[r2SCAN, Reuss's bound at 300 K] perovskite O3PrRu: bulk modulus in the Reuss approximation at room temperature from the r2SCAN meta-GGA = 187.7 GPa
[r2SCAN, Reuss's bound at 300 K] LiMgP (P-43m): bulk modulus in the Reuss approximation at room temperature from the r2SCAN meta-GGA = 47.6 GPa
[r2SCAN, Reuss's bound at 300 K] C2N3Sc8 (C2/m): bulk modulus in the Reuss approximation at room temperature from the r2SCAN meta-GGA = 118.6 GPa
[r2SCAN, Reuss's bound at 300 K] MoRu3 (P-6m2): bulk modulus in the Reuss approximation at room temperature from the r2SCAN meta-GGA = 303.8 GPa